crystal  symmetry  theory  remark  enthalpy of mixing ΔH_mix from the Pnnm end members SiN and SiP [meV atom⁻¹]
Si8P7N  Cm  MS-B86bl  doubtful: it includes the strain energy of another functional's geometry  75.19
monoclinic Si2PN  P2/m  vdW-DF2  -  254.5